## (101) surface of α-cristobalite SiO2 with a single-silanol density of 4.9 nm⁻², N atom (in C10H31N5Ta; bonded to 2 C and Ta; one of 4 alike) of reacted Ta(NMe2)5 (turned into C10H31N5Ta (with H from the slab, on O)), coverage 0.61 × 10¹⁴ cm⁻²
HSE06 ΔSCF on r2SCAN+rVV10 geometries results
remark: not checked against measurements; other products may be lower
core-level N 1s binding-energy shift (relative to N bonded to 2 C and Ta in gaseous Ta(NMe2)5, the mean over its unlike such atoms): 0.36 eV

## F-43m InAs host with magnesium incorporated at 3.12% of the indium lattice positions (5.6×10²⁰ cm⁻³), neutral dopants in a periodic supercell, lattice constants fixed at the undoped r2SCAN+rVV10 values, without SOC
HSE06 on r2SCAN geometries results
remark: not checked against measurements
dopant scattering potential for holes (rms matrix element times cell volume, between states 0.52 Å⁻¹ apart and 0.24 eV from the band edge): 15 eV Å³

## Si4O5N2 on Si(001), Si dangling bond (backed by three Si, a centre of the Pb family) with added S near the interface, 0.9 Å into the Si from interface 1
DFT-HSE06 results
remark: one site in one model; the site was built around H, so may be tight; a lower structure may be missing; the passivant also bonds to other atoms; a nearby site is lower; a lower state of another sort isn't counted; not checked against measurements
binding energy (positive if bound) relative to a free S atom (charge 0 before and after): 2.43 eV

## clean C54-TiSi2(001) surface, reaction [C2H3O2]* + Hf(NMe2)4 → NMe2* + [C2H3O2]Hf(NMe2)3* (Hf(NMe2)4 = tetrakis(dimethylamido)hafnium) at a full inhibitor layer of acetic acid (bound by AcOH → C2H3O2* + H*; 3.2 per nm²), surface cell area 1.57 nm², p = 10 Pa
transition-state theory on rev-vdW-DF2//r2SCAN+rVV10 results
remark: not checked against measurements; from a constrained structure, not a true saddle; the slab has a lower form; with estimated vibrations
Arrhenius activation energy of the reaction from the adsorbed state (250 °C): 0.64 eV
log10 of the rate constant of the reaction from the adsorbed state in s⁻¹ (250 °C): 1.9
log10 of the reverse rate constant in s⁻¹ (250 °C): 12.7
log10 of the forward rate per site in s⁻¹, ignoring the reverse reaction (250 °C): -6.5

## clean Si(001)-(2×1) surface, band of the rock of CH3 bonded to Si (mixed with the wag of SiH2 bonded to C and Ge; the lower in wavenumber of 2 such; one mode per cell) at the reacting site after the step SiH3CH3(g) → SiH2CH3* + H* (at neighbouring atoms of two dimers in one row (bare Si and bare Ge)), cell area 2.4 nm²
DFT-PBEsol results
remark: not checked against measurements; the product may have lower forms
infrared intensity (per cell, field normal to the surface): 89 km/mol

## gas-phase reaction GaMe2(NHEt) → GaMe2 + NHEt
a collision-limit estimate on PBE0-D3(BJ) results
remark: not checked against measurements
log10 of an upper bound on the high-pressure rate constant in s⁻¹ (200 °C): -19.1
log10 of an upper bound on the high-pressure rate constant in s⁻¹ (300 °C): -12.4
log10 of an upper bound on the high-pressure rate constant in s⁻¹ (400 °C): -7.7

## freestanding (110)-oriented monoclinic HfO2 (P21/c) thin film with a thickness of 7 cation layers, pristine surface
r2SCAN+rVV10 results
remark: not checked against measurements
mean cation Bader charge in cation layer 7 (counted from the face with the higher vacuum level): 2.58 e

## reaction Al(dmap)* → Al* + dmap* on Ni(111), dmap: 1-dimethylamino-2-propoxide
r2SCAN+rVV10//rev-vdW-DF2 results
remark: the same calculation in rev-vdW-DF2 missed its lab check; DFT didn't follow the whole path
activation barrier from the adsorbed reactant: 1.53 eV